Simulation summary

Calculations on F5NNa3V [P-1] (element: V) with PBEsol+U+V (U and V by linear response) yield a band gap calculated with PBEsol+U+V of 2.79 eV.

Calculations on KFeSe2 [C2/c] (element: Fe) with PBEsol+U+V (U and V by linear response) yield a band gap calculated with PBEsol+U+V of 1.28 eV.